First-principles data

compound, symmetry, case, method, DOS near E_F (about ±0.4 eV) [states/eV per atom]
HfCu4Al, F-43m, "Au substituting for Cu, 1 in 16", LDA, 0.459